First-principles data

Na3Cu26 (Cmcm)
functional: r²SCAN+rVV10
degree of elongation of the equilibrium particle shape: 1
percentage area of the main crystallographic form in the equilibrium habit: 73 %
Wulff-shape surface energy Σγ_hkl A_hkl/ΣA_hkl: 0.63 J m⁻²

CsAsS3 (Cmce)
functional: r²SCAN+rVV10
degree of elongation of the equilibrium particle shape: 1.06
flatness of the Wulff polyhedron: 1.28
percentage area of the main crystallographic form in the equilibrium habit: 40 %
Wulff-shape surface energy Σγ_hkl A_hkl/ΣA_hkl: 0.18 J m⁻²
E_f of a 5 nm nanoparticle: -0.615 eV per atom

Ni4Ta2O9 (P-3c1)
functional: r²SCAN+U
degree of elongation of the equilibrium particle shape: 1.04
flatness of the Wulff polyhedron: 1
percentage area of the main crystallographic form in the equilibrium habit: 41 %
Wulff-shape surface energy Σγ_hkl A_hkl/ΣA_hkl: 1.23 J m⁻²
E_f of a 5 nm nanoparticle: -2.046 eV per atom
equilibrium morphology sphericity: 0.92

Sc6Ta3C6S2Br (P-3m1)
functional: r2SCAN
degree of elongation of the equilibrium particle shape: 1

Sc7PbB12Bi (P3m1)
functional: r²SCAN+rVV10
degree of elongation of the equilibrium particle shape: 1
flatness of the Wulff polyhedron: 9.86
percentage area of the main crystallographic form in the equilibrium habit: 84 %
Wulff-shape surface energy Σγ_hkl A_hkl/ΣA_hkl: 0.60 J m⁻²

AgNb3VS8 (R3m)
functional: r²SCAN+rVV10
degree of elongation of the equilibrium particle shape: 1
flatness of the Wulff polyhedron: 5.33
percentage area of the main crystallographic form in the equilibrium habit: 72 %
Wulff-shape surface energy Σγ_hkl A_hkl/ΣA_hkl: 0.43 J m⁻²
E_f of a 5 nm nanoparticle: -0.986 eV per atom

TiTa2W5Hg (Cmcm)
functional: r2SCAN
degree of elongation of the equilibrium particle shape: 1.01
flatness of the Wulff polyhedron: 5.46
percentage area of the main crystallographic form in the equilibrium habit: 74 %
Wulff-shape surface energy Σγ_hkl A_hkl/ΣA_hkl: 1.09 J m⁻²
E_f of a 5 nm nanoparticle: 0.165 eV per atom
equilibrium morphology sphericity: 0.59

RbScI3 (P63/mmc)
functional: r²SCAN+rVV10
degree of elongation of the equilibrium particle shape: 2.52
flatness of the Wulff polyhedron: 1
Wulff-shape surface energy Σγ_hkl A_hkl/ΣA_hkl: 0.18 J m⁻²
E_f of a 5 nm nanoparticle: -1.406 eV per atom
equilibrium morphology sphericity: 0.84

Sc3AsSe2 (Immm)
functional: r2SCAN
degree of elongation of the equilibrium particle shape: 1
flatness of the Wulff polyhedron: 1.01
Wulff-shape surface energy Σγ_hkl A_hkl/ΣA_hkl: 0.61 J m⁻²
E_f of a 5 nm nanoparticle: -1.671 eV per atom
equilibrium morphology sphericity: 0.82

Fe6GaSb3 (P4/mmm)
functional: r2SCAN
degree of elongation of the equilibrium particle shape: 1
flatness of the Wulff polyhedron: 7.09
percentage area of the main crystallographic form in the equilibrium habit: 78 %
Wulff-shape surface energy Σγ_hkl A_hkl/ΣA_hkl: 0.27 J m⁻²
E_f of a 5 nm nanoparticle: 0.162 eV per atom
equilibrium morphology sphericity: 0.51

Rb2Ca3Si4Te4O24 (R-3)
functional: r²SCAN+rVV10
degree of elongation of the equilibrium particle shape: 1
flatness of the Wulff polyhedron: 3.19
percentage area of the main crystallographic form in the equilibrium habit: 60 %
Wulff-shape surface energy Σγ_hkl A_hkl/ΣA_hkl: 0.40 J m⁻²
E_f of a 5 nm nanoparticle: -2.077 eV per atom
equilibrium morphology sphericity: 0.73

CsSc2Zr2N5 (Cmmm)
functional: r2SCAN
degree of elongation of the equilibrium particle shape: 1.13
flatness of the Wulff polyhedron: 1.27
percentage area of the main crystallographic form in the equilibrium habit: 48 %
Wulff-shape surface energy Σγ_hkl A_hkl/ΣA_hkl: 1.03 J m⁻²
E_f of a 5 nm nanoparticle: -1.434 eV per atom
equilibrium morphology sphericity: 0.88

Ba2Nd2Fe4O11 (Cmmm)
functional: r²SCAN+U
degree of elongation of the equilibrium particle shape: 1.04
flatness of the Wulff polyhedron: 1.02
percentage area of the main crystallographic form in the equilibrium habit: 30 %
Wulff-shape surface energy Σγ_hkl A_hkl/ΣA_hkl: 1.16 J m⁻²
E_f of a 5 nm nanoparticle: -2.485 eV per atom
equilibrium morphology sphericity: 0.92

CuZnSc2GaO6 (C2/m)
functional: r2SCAN
degree of elongation of the equilibrium particle shape: 1.16
flatness of the Wulff polyhedron: 2.48
percentage area of the main crystallographic form in the equilibrium habit: 59 %
Wulff-shape surface energy Σγ_hkl A_hkl/ΣA_hkl: 0.65 J m⁻²
E_f of a 5 nm nanoparticle: -2.511 eV per atom
equilibrium morphology sphericity: 0.74

BaV8O21 (P-1)
functional: r2SCAN
degree of elongation of the equilibrium particle shape: 1.09
flatness of the Wulff polyhedron: 1.93
percentage area of the main crystallographic form in the equilibrium habit: 49 %
Wulff-shape surface energy Σγ_hkl A_hkl/ΣA_hkl: 0.45 J m⁻²
E_f of a 5 nm nanoparticle: -2.524 eV per atom
equilibrium morphology sphericity: 0.81

HgBiAs (P3m1)
functional: r²SCAN+rVV10
degree of elongation of the equilibrium particle shape: 1
flatness of the Wulff polyhedron: 1.15
percentage area of the main crystallographic form in the equilibrium habit: 27 %
Wulff-shape surface energy Σγ_hkl A_hkl/ΣA_hkl: 0.46 J m⁻²
E_f of a 5 nm nanoparticle: 0.152 eV per atom
equilibrium morphology sphericity: 0.96

Rb2Co3Ni6In6Sn5 (R3m)
functional: r²SCAN+rVV10
degree of elongation of the equilibrium particle shape: 1
flatness of the Wulff polyhedron: 2.17
percentage area of the main crystallographic form in the equilibrium habit: 45 %
Wulff-shape surface energy Σγ_hkl A_hkl/ΣA_hkl: 0.64 J m⁻²
E_f of a 5 nm nanoparticle: 0.010 eV per atom
equilibrium morphology sphericity: 0.83

Co4Ga (P-1)
functional: r2SCAN
degree of elongation of the equilibrium particle shape: 1.09
flatness of the Wulff polyhedron: 1.01
Wulff-shape surface energy Σγ_hkl A_hkl/ΣA_hkl: 2.01 J m⁻²
E_f of a 5 nm nanoparticle: 0.162 eV per atom
equilibrium morphology sphericity: 0.93

Sb3AsTe2 (P3m1)
functional: r²SCAN+D4
degree of elongation of the equilibrium particle shape: 1
flatness of the Wulff polyhedron: 2.88
percentage area of the main crystallographic form in the equilibrium habit: 56 %
Wulff-shape surface energy Σγ_hkl A_hkl/ΣA_hkl: 0.25 J m⁻²
E_f of a 5 nm nanoparticle: 0.023 eV per atom

CsY3Zr5N9 (P63mc)
functional: r²SCAN+rVV10
degree of elongation of the equilibrium particle shape: 1
percentage area of the main crystallographic form in the equilibrium habit: 79 %
Wulff-shape surface energy Σγ_hkl A_hkl/ΣA_hkl: 0.78 J m⁻²

FeB (Cmcm)
functional: r2SCAN
degree of elongation of the equilibrium particle shape: 1.04
flatness of the Wulff polyhedron: 1.08
percentage area of the main crystallographic form in the equilibrium habit: 64 %
Wulff-shape surface energy Σγ_hkl A_hkl/ΣA_hkl: 2.28 J m⁻²
E_f of a 5 nm nanoparticle: -0.113 eV per atom
equilibrium morphology sphericity: 0.90

VWO4 (Pbcn)
functional: r2SCAN
degree of elongation of the equilibrium particle shape: 1.07
Wulff-shape surface energy Σγ_hkl A_hkl/ΣA_hkl: 1.31 J m⁻²
E_f of a 5 nm nanoparticle: -2.295 eV per atom
equilibrium morphology sphericity: 0.94

NaGaTe2 (I4/mcm)
functional: r²SCAN+rVV10
degree of elongation of the equilibrium particle shape: 1.9
flatness of the Wulff polyhedron: 1
percentage area of the main crystallographic form in the equilibrium habit: 45 %
Wulff-shape surface energy Σγ_hkl A_hkl/ΣA_hkl: 0.34 J m⁻²
E_f of a 5 nm nanoparticle: -0.626 eV per atom
equilibrium morphology sphericity: 0.90

Ba4Te3 (I-43d)
functional: r²SCAN+rVV10
degree of elongation of the equilibrium particle shape: 1
flatness of the Wulff polyhedron: 1
Wulff-shape surface energy Σγ_hkl A_hkl/ΣA_hkl: 0.49 J m⁻²
E_f of a 5 nm nanoparticle: -1.581 eV per atom
equilibrium morphology sphericity: 0.98

DyOCl (R-3m)
functional: r2SCAN
degree of elongation of the equilibrium particle shape: 1
percentage area of the main crystallographic form in the equilibrium habit: 92 %
{001} Wulff area fraction: 92 %

AgHg2InSe4 (Cm)
functional: r²SCAN+rVV10
degree of elongation of the equilibrium particle shape: 1.35
flatness of the Wulff polyhedron: 1.04
percentage area of the main crystallographic form in the equilibrium habit: 22 %
Wulff-shape surface energy Σγ_hkl A_hkl/ΣA_hkl: 0.36 J m⁻²
E_f of a 5 nm nanoparticle: -0.266 eV per atom
equilibrium morphology sphericity: 0.94

TlNb3O8 (P21/m)
functional: r2SCAN
degree of elongation of the equilibrium particle shape: 1.02
flatness of the Wulff polyhedron: 4.58
percentage area of the main crystallographic form in the equilibrium habit: 69 %
Wulff-shape surface energy Σγ_hkl A_hkl/ΣA_hkl: 0.31 J m⁻²
E_f of a 5 nm nanoparticle: -2.605 eV per atom
equilibrium morphology sphericity: 0.64

CsK5Mg6F18 (C2/m)
functional: r²SCAN+rVV10
degree of elongation of the equilibrium particle shape: 1
flatness of the Wulff polyhedron: 1
percentage area of the main crystallographic form in the equilibrium habit: 32 %
Wulff-shape surface energy Σγ_hkl A_hkl/ΣA_hkl: 0.68 J m⁻²
E_f of a 5 nm nanoparticle: -3.524 eV per atom
equilibrium morphology sphericity: 0.84

CsBa2La4Al3Ti2Ta2O22 (P21/c)
functional: r2SCAN
degree of elongation of the equilibrium particle shape: 1.04
flatness of the Wulff polyhedron: 3.97
percentage area of the main crystallographic form in the equilibrium habit: 69 %
Wulff-shape surface energy Σγ_hkl A_hkl/ΣA_hkl: 0.58 J m⁻²
E_f of a 5 nm nanoparticle: -3.326 eV per atom
equilibrium morphology sphericity: 0.66

Ba2IrO5 (Pnma)
functional: r2SCAN
degree of elongation of the equilibrium particle shape: 1.64
flatness of the Wulff polyhedron: 1.25
percentage area of the main crystallographic form in the equilibrium habit: 38 %
Wulff-shape surface energy Σγ_hkl A_hkl/ΣA_hkl: 0.65 J m⁻²
E_f of a 5 nm nanoparticle: -1.983 eV per atom
equilibrium morphology sphericity: 0.88

Cu7Al (Fm-3m)
functional: r2SCAN
degree of elongation of the equilibrium particle shape: 1
flatness of the Wulff polyhedron: 1
percentage area of the main crystallographic form in the equilibrium habit: 56 %
Wulff-shape surface energy Σγ_hkl A_hkl/ΣA_hkl: 1.63 J m⁻²
E_f of a 5 nm nanoparticle: 0.059 eV per atom
equilibrium morphology sphericity: 0.94

Ag6(TeO6)(O2) (R-3)
functional: r2SCAN
degree of elongation of the equilibrium particle shape: 1
flatness of the Wulff polyhedron: 1.26
percentage area of the main crystallographic form in the equilibrium habit: 41 %
Wulff-shape surface energy Σγ_hkl A_hkl/ΣA_hkl: 0.55 J m⁻²
E_f of a 5 nm nanoparticle: -0.317 eV per atom
equilibrium morphology sphericity: 0.93